First-principles data

vdW-DF-C09 gives Cu2 O2 Sr1 (I4_1/amd) (remark: doubtful: it includes the strain energy of another functional's geometry) a formation energy of -1.60 eV per atom.
DFT-PBEsol gives Hf1 In1 Ti6 (P-6m2) a formation energy of -0.03 eV per atom.
MACE-MPA-0 (machine-learned potential) gives 2H-AgGaO2 (P63/mmc) a formation energy of -1.38 eV per atom.
MACE-MPA-0 (machine-learned potential) gives Ge2 Ni2 Ti1 (I4/mmm) a formation energy of -0.40 eV per atom.
AM05 predicts that Nb5 Pd2 V5 (Pmmm) (superlattice with 1/1 periodicity) has a formation energy of 0.00 eV per atom.
DFT (LDA) predicts that RhSn2 (Cmce) (remark: doubtful: it includes the strain energy of another functional's geometry) has a formation energy of -0.47 eV per atom.
DFT-r2SCAN gives Hg2 Se2 Te1 Zn1 (Cmc2_1) a formation energy of -0.38 eV per atom.
TM gives Al1 La4 Zn2 (R-3m) (remark: doubtful: it includes the strain energy of another functional's geometry) a formation energy of -0.17 eV per atom.
DFT-PBEsol gives L12 ZrIr3 a formation energy of -0.75 eV per atom.
r2SCAN+D3(BJ) gives Ag2 Al1 Ga1 O4 (P-3m1) (superlattice with 3/3 periodicity) a formation energy of -1.82 eV per atom.
DFT-r2SCAN predicts that Zr2SnPt (Amm2) (3 + 3 superlattice) (remark: doubtful: it includes the strain energy of another functional's geometry) has a formation energy of -0.82 eV per atom.
PET-OMat-S (machine-learned potential) gives Ag3 Ba4 Cu3 (P2_1/m) (superlattice with 2/2 periodicity) a formation energy of -0.10 eV per atom.
DFT-r2SCAN gives Bi1 Ca2 Cu2 Sb1 (P-4m2) (superlattice with 2/2 periodicity) a formation energy of -0.64 eV per atom.
DFT-PBEsol gives Bi2 Sr1 Zn2 (I4/mmm) a formation energy of -0.30 eV per atom.
PET-OMAD-S (machine-learned potential) gives Y2Si3Ge3 (C2/m) (2 + 2 superlattice) a formation energy of -0.48 eV per atom.
DFT-HSE06 predicts that La6 Lu1 O2 Y1 (Pmma) (superlattice with 2/2 periodicity) has a formation energy of -1.16 eV per atom.